amorphous HfO2 with 6.7 OH per nm², reaction O-H* + HfCl4 → O-HfCl3* + HCl at a full inhibitor layer of butanethiol (bound by BuSH + OH* → C4H9S* + H2O; 3.3 per nm²), 1.19 nm² cell, gas at 10 Pa
functional: transition-state theory on optB88-vdW//r2SCAN+rVV10
remark: not checked against measurements; from a constrained structure, not a true saddle; one patch of a glass that a learned potential made; with estimated vibrations
Arrhenius activation energy of the reaction from the adsorbed state (250 °C): 0.72 eV
log10 of the rate constant of the reaction from the adsorbed state in s⁻¹ (250 °C): 6.2
log10 of the reaction probability per collision (250 °C): 0.0

bare W(110) surface, reaction HfI4 → HfI3* + I* at a full inhibitor layer of trimethoxy(propyl)silane (bound by Si(nPr)(OMe)3 → SiC5H13O2* + CH2O* + ½ H2; 2.0 per nm²), less one molecule per cell,, 1.48 nm² cell, gas at 10 Pa
functional: transition-state theory on rev-vdW-DF2//r2SCAN+rVV10
remark: not checked against measurements; its electronic state is in doubt; the reference layer relaxed to a lower form; with estimated vibrations
Arrhenius activation energy of the reaction from the adsorbed state (250 °C): 0.34 eV
log10 of the rate constant of the reaction from the adsorbed state in s⁻¹ (250 °C): 9.8
log10 of the reverse rate constant in s⁻¹ (250 °C): 12.4
log10 of the forward rate per site in s⁻¹, ignoring the reverse reaction (250 °C): 3.9

OH-terminated amorphous SiO2 (4.1 OH nm⁻²), reaction O-H* + Hf(OiPr)4 → O-Hf(OiPr)3* + iPrOH (Hf(OiPr)4 = tetraisopropoxohafnium) at a full inhibitor layer of (dimethylamino)trimethylsilane (bound by SiMe3(NMe2) + H* → SiC3H9* + C2H7N; 2.8 per nm²), less one molecule per cell,, 1.45 nm² cell, gas at 10 Pa
functional: transition-state theory on optB88-vdW//r2SCAN+rVV10
remark: not checked against measurements; crowded by its periodic images; from a constrained structure, not a true saddle; one patch of a glass that a learned potential made; the slab has a lower form; with estimated vibrations
Arrhenius activation energy of the reaction from the adsorbed state (250 °C): 0.11 eV
log10 of the rate constant of the reaction from the adsorbed state in s⁻¹ (250 °C): 9.8

bare Cu(111) surface, reaction HfCp(NMe2)3 → C11H22HfN3* + H* (by C-H scission; HfCp(NMe2)3 = (cyclopentadienyl)tris(dimethylamido)hafnium) at a full inhibitor layer of CF3COOH (bound by CF3COOH → C2O2F3* + ½ H2; 6.1 per nm²), 1.48 nm² cell, gas at 10 Pa
functional: transition-state theory on rev-vdW-DF2//r2SCAN+rVV10
remark: not checked against measurements; a higher saddle may lie on the way; a surface atom is drawn up, over an unknown barrier; an unconfirmed saddle; the adsorbed precursor is ionized, so this holds only at about one per cell; the inhibitors move aside, over an unknown barrier; with estimated vibrations
Arrhenius activation energy of the reaction from the adsorbed state (250 °C): 2.55 eV
log10 of the rate constant of the reaction from the adsorbed state in s⁻¹ (250 °C): -11.8